1. ZrAgZn in P-6m2: r²SCAN density 8.269 g/cm³, mean distance to the nearest neighbour 2.736 Å, lattice constant a 4.608 Å, lattice constant c 2.888 Å, mean distance from the Zr site to its 14 nearest neighbours 3.007 Å
2. Ca2Rh3Cu in R-3m: GGA-PBEsol volume 16.9 Å³/atom
3. tetragonal ZnIn2SiN4 in I-42m, no. 121, using the ZnIn2GeN4 cell parameters: GGA-PBEsol lowest optical phonon at the zone centre (negative if imaginary) 136.5 cm⁻¹
4. H in Pa-3, at 3 GPa: r2SCAN+D3(BJ) (remark: doubtful: two programs disagree under rVV10) lowest optical phonon at the zone centre (negative if imaginary) 148.8 cm⁻¹